Calculations on TiMoSi2 (space group Pmm2, orthorhombic) (ε_biax = +1.5% in the (001) plane) with MACE-MPA-0 (machine-learned potential) (remark: doubtful: it relaxed to a cell whose proportions differ from the given one's by over 8%) yield a strain energy per atom of 6.088 meV atom⁻¹ and an average of the two in-plane principal stresses (tension taken as positive) of 4.381 GPa.

With PBE, we obtain for NbP (space group P-6m2, hexagonal) (remark: doubtful) a mean density of states in a window of roughly ±0.2 eV centred on EF of 0.263 states/eV per atom.

Calculations on ScNaZr2O6 (space group I-42m) with SevenNet-l3i5 (machine-learned potential) yield a heat of formation of -2.97 eV atom⁻¹.

Calculations on As2Se3 (space group C2/m, monoclinic) (under uniaxial strain of -2% in the [001] direction) with LDA (remark: doubtful: the k-points may have missed a band edge, or a crossing of bands) yield a computed electronic band gap of 0.48 eV. As measured, unstrained As2Se3 (amorphous) has an optical gap of 1.76 eV (300 K, liquid quenched).